{"formula": "LiF(110)/Al(001) interface", "xc": "r²SCAN+rVV10 with HSE06 band edges", "n-type Schottky barrier [eV]": 4.69}
{"formula": "Sc2O3(110)/Ir(001) interface", "xc": "r²SCAN+rVV10 with HSE06 band edges", "n-type Schottky barrier [eV]": 2.74}
{"formula": "AlLuO3–GaN interface", "xc": "r²SCAN with hybrid band edges", "remark": "a learned potential made the glass; this method failed a lab check: barrier for electrons", "conduction-edge offset (AlLuO3 relative to GaN) [eV]": 1.91}
{"formula": "orthorhombic NiGe(001) on a rhombohedral Ga2O3(01-12) substrate", "xc": "r²SCAN+rVV10 with HSE06 band edges", "remark": "this method failed a lab check: a barrier's change between two metals on one substrate", "n-type Schottky barrier [eV]": 1.24, "p-type Schottky barrier [eV]": 3.40}
{"formula": "orthorhombic Hf3AlN(021) on a cubic CaO(100) substrate, fit 2", "xc": "r²SCAN+rVV10 with HSE06 band edges", "remark": "this method failed a lab check: a barrier's change between two metals on one substrate", "n-type Schottky barrier [eV]": 1.95, "p-type Schottky barrier [eV]": 3.36}
{"formula": "trigonal TiTe2(0001) on a cubic KCl(100) substrate", "xc": "r²SCAN+rVV10 with HSE06 band edges", "remark": "this method failed a lab check: a barrier's change between two metals on one substrate", "n-type Schottky barrier [eV]": 4.03, "p-type Schottky barrier [eV]": 2.56}
{"formula": "P6/mmm LaGa2(10-11) on Fm-3m NaF(100)", "xc": "r²SCAN+rVV10 with HSE06 band edges", "remark": "this method failed a lab check: a barrier's change between two metals on one substrate", "n-type Schottky barrier [eV]": 2.30, "p-type Schottky barrier [eV]": 6.54}
{"formula": "monolayer antimonene on Mo(110)", "xc": "r²SCAN+rVV10 with HSE06 band edges", "remark": "this method failed a lab check: a barrier's change between two contacts, against spectra", "n-type Schottky barrier [eV]": 0.834, "p-type Schottky barrier [eV]": 0.635}
{"formula": "hexagonal WC(10-10) on a SnSe(100) [Pnma] substrate", "xc": "r²SCAN+rVV10 with HSE06 band edges", "remark": "this method failed a lab check: a barrier's change between two metals on one substrate", "n-type Schottky barrier [eV]": 0.749, "p-type Schottky barrier [eV]": 0.234}
{"formula": "Pm-3m ScPd3(100) on Ima2 Ba2In2O5(100)", "xc": "r²SCAN+rVV10 with HSE06 band edges", "remark": "this method failed a lab check: a barrier's change between two metals on one substrate", "n-type Schottky barrier [eV]": 0.494, "p-type Schottky barrier [eV]": 1.69}
{"formula": "1L TiS3/ZrSiSe interface", "xc": "r²SCAN+rVV10 with HSE06 band edges", "remark": "this method failed a lab check: a barrier's change between two contacts, against spectra", "n-type Schottky barrier [eV]": 0.367, "p-type Schottky barrier [eV]": 0.748}
{"formula": "tetragonal Pt3Ge(112) on a monoclinic Pb2O3(100) substrate", "xc": "r²SCAN+rVV10 with HSE06 band edges", "remark": "this method failed a lab check: a barrier's change between two metals on one substrate", "n-type Schottky barrier [eV]": 0.423, "p-type Schottky barrier [eV]": 1.56}
{"formula": "hexagonal Nb2GaC(0001) on a hexagonal CdS(0001)A substrate", "xc": "r²SCAN+rVV10 with HSE06 band edges", "remark": "this method failed a lab check: a barrier's change between two metals on one substrate", "n-type Schottky barrier [eV]": 0.287, "p-type Schottky barrier [eV]": 1.90}
{"formula": "hexagonal WN(0001) on a cubic Li2Te(111) substrate", "xc": "r²SCAN+rVV10 with HSE06 band edges", "remark": "this method failed a lab check: a barrier's change between two metals on one substrate", "n-type Schottky barrier [eV]": 2.63, "p-type Schottky barrier [eV]": 0.290}
{"formula": "Fm-3m Al(100) on P63mc AlN(10-10), fit 2", "measured": "Al on AlN: Schottky barrier for electrons = 1.76 eV (film)", "xc": "r²SCAN+rVV10 with HSE06 band edges", "remark": "this method failed a lab check: a barrier's change between two metals on one substrate", "n-type Schottky barrier [eV]": 2.42, "p-type Schottky barrier [eV]": 3.22}
{"formula": "cubic La(111) on a cubic CaF2(111) substrate", "xc": "r²SCAN+rVV10 with HSE06 band edges", "remark": "this method failed a lab check: a barrier's change between two metals on one substrate", "n-type Schottky barrier [eV]": 1.76, "p-type Schottky barrier [eV]": 7.73}